crystal; symmetry; case; theory; mean outward shift of the defect site's first shell of neighbours [Å]; largest shift of a host atom [Å]
Ca3 La1 Pt8; P3m1; neutral V(Pt) defect (site 1 of 4), supercell of 36 atoms; DFT (r2SCAN); 0.006; 0.044